DFT results

* TiSrTeO6 (P312): r²SCAN crystal density 4.76 g/cm3, E_hull (compound itself excluded from the hull) -39 meV atom⁻¹, cohesive energy per atom 5.32 eV atom⁻¹
* ordered WTe0.5Se1.5 (P-6m2): r²SCAN+rVV10 net magnetic moment μ 0.00 μB/atom
* Ni2Co2Zr6NaAs7 (P-6m2): r²SCAN volume 18.5 Å^3/atom
* (10-2) Ca2Li3PN4 surface (P2_1/m): r²SCAN E_vac − E_VBM 2.50 eV
* Ga8In3GdF36 (P-3): r²SCAN E_f -2.98 eV atom⁻¹
* chalcopyrite CaGeN2: HSE computed E_gap 4.03 eV
* Al2Si34C35O (Pm): r²SCAN shear modulus G 193 GPa, elastic modulus 449 GPa
* Pt2NiFe (P4/mmm): r²SCAN maximum magnetic moment on an individual atom 3.48 μ_B, J_s 1.11 T, absolute spin polarisation at the Fermi level 52 %
* Gd4BaSi3O13 (P6_3), site: Gd1: r²SCAN+U ΔSCF Ce³⁺ Stokes shift 0.35 eV
* GeAs (R-3): r²SCAN B_0 17 GPa
* (113) Ga5IrTi surface (P4/mmm): r²SCAN (remark: perhaps lowered by a distortion) E_surf 0.95 J m⁻²
* Ti11Sc9Si12 (P-62m): r²SCAN shear modulus G 92 GPa, elastic modulus 218 GPa
* Hf3Gd4O12 (R3): r²SCAN B_0 184 GPa
* (11-20) W6MgO12 surface (R-3): PET-MAD, on structures that it relaxed and DFT didn't (remark: on (11−20), with the saddle 0.36 eV below the gas) activation energy for dissociative chemisorption of H2(g) (ML potential energies and geometries) 0.00 eV
* Ti3TaRu3Cu2 (I4mm): r²SCAN crystal density 9.73 g/cm3, E_hull (compound itself excluded from the hull) 67 meV atom⁻¹, DOS at the Fermi level 0.38 per eV per atom
* RhHfAs (P6_3mc): r²SCAN E_f -0.99 eV atom⁻¹